DFT results

compound & system & theory & remark & smallest bonded Si–O distance [Å] & maximum bond distance r_max(Si–O) [Å] & surface–adsorbate Si–F bond length [Å] \\
\hline
amorphous SiO2 bearing 4.1 OH groups per square nanometer & surface Si atom (bonded to 3 O, and to F of the adsorbate; 1.2 Å below the adsorbate-free surface's top heavy atom) beside reacted BF3 (split into BF2 (on O) and F (on Si)), surface concentration Γ = 0.69 nm⁻² & r²SCAN+rVV10 & one small patch, and a learned potential made the glass; the surface is metastable, as it has a lower form; other products may be lower & 1.58 & 1.63 & 1.59 \\